Simulation summary

Formula & System & Method & Remark & Result \\
\hline
4H-SiC(0001) with 1 ML of H (one atop each surface Si) & reaction Si-H* + Ru(tmm)(CO)3 → Si-Ru(CO)3(tmm·H)* (Ru(tmm)(CO)3 = tricarbonyl(trimethylenemethane)ruthenium), 0.98 nm² cell & r2SCAN+rVV10 & not checked against measurements; on the hexagonally stacked one of this polytype's two terraces & reaction energy (from the separated reactants to the adsorbed products) -0.01 eV \\
amorphous MoO3 with 4.1 OH per nm² (a model of molybdenum's native oxide) & reaction Ru(tmm)(CO)3 → Ru(tmm)(CO)2* + CO (Ru(tmm)(CO)3 = tricarbonyl(trimethylenemethane)ruthenium) at a full inhibitor layer of butylphosphonic acid (bound by BuPO3H2 + OH* → PC4H10O3* + H2O; 3.4 per nm²), less one molecule per cell,, 1.46 nm² cell & optB88-vdW//r2SCAN+rVV10 & not checked against measurements; a structure isn't fully relaxed; one patch of a glass that a learned potential made; the reference layer relaxed to a lower form & reaction energy (from the separated reactants to the separated products) 1.29 eV \\
clean tungsten (110) surface & reaction MoCl5 → MoCl4* + Cl* at a full inhibitor layer of (dimethylamino)dimethyl(3,3,3-trifluoropropyl)silane (bound by SiMe2(C2H4CF3)(NMe2) → SiC6H13NF3* + CH3*; 1.3 per nm²), less one molecule per cell,, 1.48 nm² cell & optB88-vdW//r2SCAN+rVV10 & not checked against measurements; other bonds change too & reaction energy (from the separated reactants to the adsorbed products) -7.58 eV \\
disordered RuO2 adlayer on Ru(0001) with surface OH coverage of 3.8 per nm² (model of native RuOx on Ru) & reaction O-H* + Zr(NMe2)4 → O-Zr(NMe2)3* + HNMe2 (Zr(NMe2)4 = tetrakis(dimethylamido)zirconium), 1.57 nm² cell & RPBE//r2SCAN+rVV10 & not checked against measurements; its electronic state is in doubt; one patch of a glass that a learned potential made & reaction energy (from the separated reactants to the adsorbed products) -0.48 eV; reaction energy (from the separated reactants to the separated products) -0.39 eV; reaction energy (from the separated reactants to the separated products, with the surface annealed) -0.34 eV; desorption energy of the gaseous product 0.09 eV \\
amorphous HfO2 with 6.7 OH per nm² & reaction O-H* + Hf(OiPr)4 → O-Hf(OiPr)3* + iPrOH (Hf(OiPr)4 = tetraisopropoxohafnium), 2.39 nm² cell & optB88-vdW//r2SCAN+rVV10 & not checked against measurements; one patch of a glass that a learned potential made & reaction energy (from the separated reactants to the adsorbed products) -2.73 eV; reaction energy (from the separated reactants to the separated products) -1.84 eV; reaction energy (from the separated reactants to the separated products, with the surface annealed) -1.95 eV; desorption energy of the gaseous product 0.89 eV \\
Si(100)-(2×1) surface with one OH and one H per dimer and all OH groups aligned on one side of the row & reaction Si-H* + Ru(dmbd)(CO)3 → Si-Ru(CO)3(dmbd·H)* (Ru(dmbd)(CO)3 = tricarbonyl(2,3-dimethylbutadiene)ruthenium), 1.18 nm² cell & ωB97M-V//r2SCAN+rVV10 & not checked against measurements & reaction energy (from the separated reactants to the adsorbed products) -0.52 eV \\
bare TiN(100) & reaction [C2H3O2]* + Mo(CO)6 → [C2H3O2]Mo(CO)5* + CO at a full inhibitor layer of acetic acid (bound by AcOH → C2H3O2* + ½ H2; 5.6 per nm²), less one molecule per cell,, 1.78 nm² cell & rev-vdW-DF2//r2SCAN+rVV10 & not checked against measurements; other bonds change too & reaction energy (from the separated reactants to the adsorbed products) 0.42 eV \\
clean copper (111) surface & reaction Si(OH)(OtBu)3 → Si(OtBu)3* + OH* (Si(OH)(OtBu)3 = tris(tert-butoxy)(hydroxy)silane), 1.48 nm² cell & r2SCAN+rVV10 & not checked against measurements & reaction energy (from the separated reactants to the adsorbed products, with the surface annealed) -0.45 eV \\
(2×1)-reconstructed Si0.5Ge0.5(100) with each dimer atom capped by one H & reaction Si-H* + SiH3Cl → Si-Cl* + SiH4, 1.22 nm² cell & HSE06-D3(BJ)//r2SCAN+rVV10 & not checked against measurements; one random arrangement of the alloy & reaction energy (from the separated reactants to the adsorbed products) -0.36 eV; reaction energy (from the separated reactants to the separated products) -0.12 eV; desorption energy of the gaseous product 0.24 eV \\
a-Si2N2O (NH2: 1.7 nm⁻², OH: 3.4 nm⁻², NH: 3.4 nm⁻²) & reaction O-[C3H9Si]* + Hf(NMe2)4 → O-Hf(NMe2)3* + [C3H9Si]NMe2 (Hf(NMe2)4 = tetrakis(dimethylamido)hafnium) at a full inhibitor layer of (dimethylamino)trimethylsilane (bound by SiMe3(NMe2) + H* → SiC3H9* + C2H7N; 2.5 per nm²), 1.18 nm² cell & r2SCAN+rVV10 & not checked against measurements; its edge-sharing tetrahedra may be unusually reactive; one patch of a glass that a learned potential made; the slab has a lower form & reaction energy (from the separated reactants to the adsorbed products) 1.28 eV; reaction energy (from the separated reactants to the separated products) -0.29 eV \\
native oxide of Co metal (wurtzite CoO(0001) model, 5.7 bridging OH groups per nm²) & reaction O-[C3H9Si]* + Ru(EtCp)2 → O-Ru(EtCp)* + [C3H9Si]EtCp (Ru(EtCp)2 = bis(ethylcyclopentadienyl)ruthenium) at a full inhibitor layer of (dimethylamino)trimethylsilane (bound by SiMe3(NMe2) + H* → SiC3H9* + C2H7N; 2.8 per nm²), less one molecule per cell,, 1.40 nm² cell & optB88-vdW//r2SCAN+rVV10 & not checked against measurements; this method nearly closes the oxide's gap & reaction energy (from the separated reactants to the adsorbed products) 1.96 eV; reaction energy (from the separated reactants to the separated products) 2.56 eV \\
amorphous TiO2 with 4.1 OH per nm², carrying the product of O-H* + Ru(cymene)(chd) → O-Ru(cymene)(chd·H)* & reaction Ru(cymene)(chd·H)* + H2 → RuH(cymene)(chd·H)* + H* (with that H on an atom that held the fragment, and then RuC16H24 leaves to the gas), 1.46 nm² cell & HSE06-D3(BJ)//r2SCAN+rVV10 & not checked against measurements; one patch of a glass that a learned potential made & reaction energy (from the separated reactants to the adsorbed products) -0.12 eV; reaction energy (from the separated reactants to the separated products) 1.66 eV; desorption energy of the gaseous product 1.78 eV \\